Computed values

With Boltzmann equation in r2SCAN+U, we obtain for CrP2O7 in P2_1 (remark: without scattering by spins) a κL,max/κL,min at 300 K from the r²SCAN+U phonon BTE of 1.96, a lowest directional κL at 300 K (r2SCAN+U, phonon BTE) of 3.06 W/(m K) and a κl,avg at T = 300 K from r²SCAN+U of 4.09 W/(m K). With Boltzmann equation in r2SCAN+U, we obtain for CaV4O9 in P4/n (remark: without scattering by spins) a κL,max/κL,min at 300 K from the r²SCAN+U phonon BTE of 2.36, a lowest directional κL at 300 K (r2SCAN+U, phonon BTE) of 4.38 W/(m K), a r2SCAN+U BTE lattice thermal conductivity κ_lat at 300 K, averaged over x, y and z of 8.36 W/(m K) and a mean phonon thermal conductivity κph at 300 K and 50 nm grain size calculated using r2SCAN with a Hubbard U correction of 4.5 W/(m K). With Boltzmann equation in r2SCAN+U, we obtain for HoCrTeO6 in P-31c (remark: without scattering by spins) a κL,max/κL,min at 300 K from the r²SCAN+U phonon BTE of 1.19, a lowest directional κL at 300 K (r2SCAN+U, phonon BTE) of 10.71 W/(m K) and a κl,avg at T = 300 K from r²SCAN+U of 12.09 W/(m K). Calculations on sodium manganese dioxide in Pmmn with Boltzmann equation in r2SCAN+U (remark: without scattering by spins) yield a κL,max/κL,min at 300 K from the r²SCAN+U phonon BTE of 3.88, a smallest eigenvalue of the κ_lat tensor (r2SCAN+U, T = 300 K) of 6.28 W/(m K) and a r2SCAN+U BTE lattice thermal conductivity κ_lat at 300 K, averaged over x, y and z of 12.37 W/(m K).